Computed values

compound, symmetry, case, method, remark, result
BaGeSe2, Pmc2_1, -, r2SCAN+rVV10 and r2SCAN, signs depend on the cell's orientation, piezoelectric modulus e15 -0.29 C/m²; piezoelectric modulus e24 -0.09 C/m²; piezoelectric modulus e31 -0.09 C/m²; piezoelectric modulus e32 -0.15 C/m²; piezoelectric modulus e33 -0.13 C/m²
GeMnO6Ti2, R3, calculated at 300 K, r2SCAN+U, -, frequency at 50% cumulative lattice thermal conductivity for 100 nm grains 73 cm⁻¹; frequency at 90% cumulative lattice thermal conductivity for 100 nm grains 292 cm⁻¹